DFT results

Compound; Case; Theory; Remark; d_min(Mo–B), adsorbate Mo to surface B [Å]; Longest C–C bond in the adsorbed species [Å]
Mo((CH3)3CN)2(N(CH3)2)2 adsorbed on Mo(110) precovered with 24.0 B per nm²; 1.75 nm² cell; rev-vdW-DF2; the search may have missed a lower arrangement of the layer; 2.33; 1.55